{"formula": "bilayer of a-ZrO2 on top of a-Al2O3", "case": "O atom (bonded to 3 Al at 1.74 to 1.85 Å; 2.4 Å from the defect's centre; 3.0 Å into the amorphous Al2O3 from the interface) at an O vacancy (charge 0; 2.0 Å into the amorphous Al2O3 from the interface) in a stack", "xc": "PBEsol ΔSCF on HSE06 geometries", "remark": "atoms' shifts narrowly missed their lab check; one small model of the interface", "O 1s chemical shift relative to the same atom in the absence of the defect [eV]": 0.24, "O 1s core-level shift in the initial-state approximation, with respect to the same atom in the absence of the defect [eV]": 0.53, "final-state (screening) contribution to the O 1s binding energy shift relative to the same atom in the defect-free structure [eV]": -0.29}